Simulation summary

We ran r2SCAN+rVV10 on PtSnSeS2 (C2/m) (remark: without LO-TO splitting) and found that its highest zone-center phonon is 379 cm⁻¹.
We ran r²SCAN on In4N2PAs (Pm, no. 6) ([010], [001] shear strain component = +2.25%) (remark: without LO-TO splitting) and found that its highest zone-center phonon is 499 cm⁻¹.
We ran WC on Bi2CdBa2 (Cmc2_1, no. 36) (remark: without LO-TO splitting) and found that its highest zone-center phonon is 128 cm⁻¹.
When AlCa3 (Pm-3m, no. 221) is calculated with GGA-PBEsol (remark: without LO-TO splitting), the highest zone-center phonon is 219 cm⁻¹.